DFT results

compound; space group; theory; energy relative to the composition-weighted average of ZnS and CdS in their F-43m forms [meV atom⁻¹]
ZnCd3S4; P-43m; LDA; 9.855